When substitutional In on the Si site near the a-SiO₂/a-InGaZnO₄ interface, model 2 (5.7 Å into the amorphous SiO2 from interface 1, at a site bonded to 4 O, Fermi level at the VBM of amorphous InGaZnO4, against tetragonal In and Si) is calculated with HISS (remark: one site in one model; a hybrid's energy for a metal is a doubtful reference; not checked against measurements), the formation energy (charge +1) is 7.14 eV, the formation energy (charge 0) is 7.50 eV and the formation energy (charge -1) is 8.40 eV.
We ran transition-state theory on r²SCAN+rVV10 with PBEsol's prefactor on a single Hf adatom at an A step (with a square microfacet) of Pt(111) (remark: this method missed its lab check on barriers; the adatom is metastable, as it's lower once it enters or rearranges the surface; the slab's magnetism may be an artefact; only a scale, as the barrier is under 3 kT) and found that its rate per path of hopping on the terrace (400 °C) is 2e+11 s⁻¹.
When Iᵢ diffusion in AlN₂Ti in No. 141 (at rest I takes a site of N and pushes that atom out, in the fastest direction, within the (001) plane, under 1 bar of I2, as if the solution stayed dilute and no compound formed) is calculated with r²SCAN + harmonic transition-state theory (remark: not checked against measurements; the small cell strains the interstitial, raising its energy; the small cell strains the saddle, raising its energy; one saddle of the network is mostly a move of host atoms, with an assumed prefactor; a lower path may have been missed; reaching this path from the most stable site may cost more), the log10 of the permeability in atoms/(m s) (100 °C) is -235.2, the log10 of the permeability in atoms/(m s) (400 °C) is -123.1 and the log10 of the permeability in atoms/(m s) (800 °C) is -70.9.
When the band of the bend of OH bonded to two Hf (the highest in wavenumber of 3 such; 2 modes per cell) at the reacting site before the step O-H* + HfCp2Cl2 → O-Hf(C5H5)2Cl* + HCl on hydroxylated (-111)-oriented monoclinic HfO₂ surface with 2.3 × 10¹⁴ terminal and 2.3 × 10¹⁴ bridging OH per cm² (1.3 nm² cell) is calculated with r²SCAN+rVV10 (remark: not checked against measurements; other bonds also changed, which the equation doesn't show), the infrared intensity (per cell, field normal to the surface) is 8.0 km/mol.
We ran HSE06 on gallium-site gold (Au_Ga) in GaInO₄Zn in No. 10 (Ga and Zn ordered in rows, charge -1, spin 1/2, about Cs symmetry, nucleus: O with 1 Ga at 1.91 Å, 2 Zn at 2.03 Å and 1 Au at 2.14 Å, 2.14 Å from the atom with the most spin) and found that its net p spin on the atom (in its PAW sphere) is 0.095 electrons.
When RhCl(PF₃)₂(ads) → Rh(PF₃)₂(ads) + Cl(ads) on Rh(111) at a Zn precoverage of 15.9 nm⁻² (1.57 nm² cell) is calculated with optB88-vdW//rev-vdW-DF2 (remark: the same calculation in rev-vdW-DF2 missed its lab check on clean surfaces' barriers; it may split as it lands), the activation barrier from the adsorbed reactant is 0.10 eV.
When an O vacancy near the interface of Hf₀.₅Zr₀.₅O₂/SiO₂ on the (001) surface of Si (0.1 Å into the amorphous Hf0.5Zr0.5O2 from interface 2, the first interface of SiO2 with Hf0.5Zr0.5O2) is calculated with HSE06 (remark: one site in one model; shallow levels aren't counted; the defect moves or rebonds away from this site; includes a wider rearrangement of the stack; a lower state of another sort isn't counted; a lower structure may be missing), the stable charge with the Fermi level at the VBM of Si is 2 e and the stable charge with the Fermi level at the CBM of Si is 0.00 e.
When Se on Si's site next to Sn on Si's site in diamond cubic Si in Fd-3m (charge +1, spin 1/2, about C3v symmetry, nucleus: Si with 4 Si at 2.35 to 2.36 Å, 3.7 Å from the atom with the most spin, mean of 6 alike) is calculated with DD-PBE0 on HSE06 geometries (remark: probably depends on the cell's size; the isotropic part lacks core polarization), the isotropic ²⁹Si hyperfine coupling a is -12.8 MHz and the axial ²⁹Si hyperfine coupling b (A∥ = a + 2b) is -0.73 MHz.